Simulation summary

According to HSE06 hybrid DFT, Al on Hf's site next to Sr on Hf's site in monoclinic HfO2 in P21/c (remark: the host may rearrange around Al_Hf–Sr_Hf(+1); a lower state of Al_Hf–Sr_Hf(+1) may be missing; the host may rearrange around Al_Hf(+1); the host may rearrange around Sr_Hf(+2)) has a pair binding energy (Fermi level at the host's own trapped hole's level, positive if bound) of 0.65 eV.
According to r2SCAN meta-GGA, the vacancy–carbon complex (Va$_{N}$–C$_{N}$) in Si$_{2}$N$_{2}$O in Cmc2$_{1}$ (remark: C_N–v_N can rearrange into a lower defect; v_N can rearrange into a lower defect) has a pair binding energy ((C$_{N}$–Va$_{N}$)$^{••}$ formed from C$_{N}^{•}$ + Va$_{N}^{•}$, positive if bound) of 0.21 eV and a pair binding energy ((C$_{N}$–Va$_{N}$)′′ formed from C$_{N}$′ + Va$_{N}$′, positive if bound) of -0.43 eV.
At the r2SCAN meta-GGA level, F on O's site next to a vacancy of Y in cubic Y2O3 in Ia-3 (remark: the host may rearrange around F_O–v_Y(+2); the host may rearrange around v_Y(+1)) shows a pair binding energy ((F$_{O}$–Va$_{Y}$)$^{••}$ formed from F$_{O}^{•}$ + Va$_{Y}^{•}$, positive if bound) of 0.62 eV.
According to r2SCAN meta-GGA, Al on Ga's site next to interstitial F in InGaZnO4 in P2/m (an ordered alloy) (remark: Al_Ga–F_i can rearrange into a lower defect; F_i can rearrange into a lower defect) has a pair binding energy ((Al$_{Ga}$–F$_{i}$)$^{••}$ formed from Al$_{Ga}^{×}$ + F$_{i}^{••}$, positive if bound) of 0.12 eV, a pair binding energy ((Al$_{Ga}$–F$_{i}$)$^{×}$ formed from Al$_{Ga}^{×}$ + F$_{i}^{×}$, positive if bound) of 0.18 eV and a pair binding energy ((Al$_{Ga}$–F$_{i}$)′ formed from Al$_{Ga}^{×}$ + F$_{i}$′, positive if bound) of 0.13 eV.